Calculated properties

| crystal | symmetry | method | result |
|---|---|---|---|
| tetragonal GaMg6Pd | I4/mmm, #139 | r²SCAN | mean Bader charge (Mg) 0.80 e; mean Bader charge (Pd) -2.81 e; mean Bader charge (Ga) -1.97 e |
| orthorhombic Cu4Ge4La3 | Immm, #71 | r²SCAN | mean Bader charge (La) 1.53 e; mean Bader charge (Cu) -0.33 e; mean Bader charge (Ge) -0.81 e |